Calculated properties

Q: What does HSE give for 6H-Ba3SmIr2O9 (remark: 4f levels left out)?
A: The calculated band gap is 0.00 eV.

Q: What does HSE give for PrAlO3 in R-3c (remark: 4f levels left out)?
A: The calculated band gap is 5.45 eV.

Task: estimate the HSE result for GdYV2O8 in I-4m2.
Answer: calculated band gap 4.47 eV

Q: What does HSE give for Ba4ZrSe6 in R-3c?
A: The calculated band gap is 2.30 eV.

Q: What does GW (G0W0@r2SCAN) give for KCdAs in P4/nmm?
A: The calculated band gap is 1.02 eV.

Task: estimate the HSE result for Cs2RuO2F4 in C2/m.
Answer: calculated band gap 3.10 eV

Task: estimate the r²SCAN result for La2TiRh3Ge4 in P-4m2.
Answer: calculated band gap 0.00 eV

Task: estimate the r²SCAN result for CaZrCu2 in P4/mmm.
Answer: calculated band gap 0.00 eV

Q: What does HSE give for CuPdTe3 in P2_1/m?
A: The calculated band gap is 0.00 eV.

Task: estimate the r²SCAN result for Sc2Zn3Ga4 in Cmce.
Answer: calculated band gap 0.00 eV

Task: estimate the HSE result for C2H8NO5P in P2_1/c.
Answer: calculated band gap 6.98 eV

Q: What does HSE give for TlAgV2O6 in C2/c?
A: The calculated band gap is 3.57 eV.

Task: estimate the HSE result for Sr6Mn3RuO14 in Amm2.
Answer: calculated band gap 0.00 eV

Q: What does r²SCAN give for CuTaVS4 in Imma?
A: The calculated band gap is 0.00 eV.

Task: estimate the r2SCAN+U result for Ca2CuIrO6 in P-1.
Answer: calculated band gap 0.60 eV

Task: estimate the r²SCAN result for Ti5Co6Al in Immm.
Answer: calculated band gap 0.00 eV